First-principles data

| compound | symmetry | system | functional | remark | result |
|---|---|---|---|---|---|
| β-gallium sesquioxide | C2/m | vacancy-fluorine pair (v_Ga–F_O), charge +1, spin 3/2, on the Ga site with 4 O at a mean 1.84 Å and the O site with 3 Ga at a mean 1.91 Å, about Cs symmetry, nucleus: Ga with 4 O at 1.82 to 1.87 Å, 1.87 Å from the atom with the most spin, mean of 2 alike | r²SCAN on HSE06 geometries | the ground state is unsure | nuclear quadrupole coupling constant (NQCC) of gallium-69 -18.8 MHz; net unpaired spin inside the atomic Voronoi polyhedron -0.007 electrons |
| gallium mononitride (GaN) | - | iron interstitial, charge +2, spin 2, about Cs symmetry, nucleus: Ga with 4 N at 1.84 to 2.20 Å and 1 Fe at 2.31 Å, 2.31 Å from the atom with the most spin | HSE06 | - | nuclear quadrupole coupling constant (NQCC) of gallium-69 -56.6 MHz; quadrupolar asymmetry parameter ηQ 0.82; net unpaired spin inside the atomic Voronoi polyhedron -0.007 electrons; s-projected spin magnetization within the atom's PAW sphere -0.006 electrons; p-orbital spin population in the atom's PAW sphere -0.008 electrons; d-orbital spin population in the atom's PAW sphere 0.003 electrons |